DFT results

formula & space group & theory & result \\
\hline
Sb2AlP2As & P-3m1 & DFT-PBEsol & elastic constant C44 61.29 GPa; Drude plasma energy (mean over directions) 6.038 eV; Drude plasma energy (in the basal plane) 5.947 eV; Drude plasma energy (along c) 6.218 eV; resistivity times mean free path, ρλ (mean over directions) 12.81 10⁻¹⁶ Ω m²; resistivity times mean free path, ρλ (in the basal plane) 13.15 10⁻¹⁶ Ω m² \\
Ag3Cu & I4/mmm & EAM (force field) & elastic constant C44 54.53 GPa; Poisson's ratio (Hill average) 0.362 \\
Mg₄SSeTe₂ & R3m & MACE-MPA-0 (machine-learned potential) & elastic constant C44 12.79 GPa; Poisson's ratio (Hill average) 0.346; longitudinal speed of sound in a polycrystal 4.534 km/s; transverse speed of sound in a polycrystal 2.200 km/s; elastic Debye temperature 237.8 K \\
BiAgOTe & P4/nmm & SevenNet-l3i5 (machine-learned potential) & elastic constant C44 14.63 GPa; Poisson's ratio (Hill average) 0.365; longitudinal speed of sound in a polycrystal 3.271 km/s; transverse speed of sound in a polycrystal 1.506 km/s; elastic Debye temperature 180.9 K \\
Ir₃Ru₃MoTa & P6̄m2 & PET-OMAD-S (machine-learned potential) & elastic constant C44 143.9 GPa; Poisson's ratio (Hill average) 0.281; longitudinal speed of sound in a polycrystal 5.569 km/s; transverse speed of sound in a polycrystal 3.074 km/s; elastic Debye temperature 421.1 K \\
TiWNbC3 & P3m1 & SevenNet-l3i5 (machine-learned potential) & elastic constant C44 178.7 GPa; Poisson's ratio (Hill average) 0.302; longitudinal speed of sound in a polycrystal 7.190 km/s; transverse speed of sound in a polycrystal 3.832 km/s; elastic Debye temperature 579.3 K \\
CuRu₂Sc₃ & P4/mmm & PET-MAD-S 1.6 (machine-learned potential) & elastic constant C44 43.99 GPa; Poisson's ratio (Hill average) 0.288; longitudinal speed of sound in a polycrystal 5.218 km/s; transverse speed of sound in a polycrystal 2.847 km/s; elastic Debye temperature 370.8 K \\
AlMg₃ScO₆ & R3m & rigid-ion Morse (force field) & elastic constant C44 43.99 GPa; Poisson's ratio (Hill average) 0.356; longitudinal speed of sound in a polycrystal 8.372 km/s; transverse speed of sound in a polycrystal 3.962 km/s; elastic Debye temperature 592.7 K \\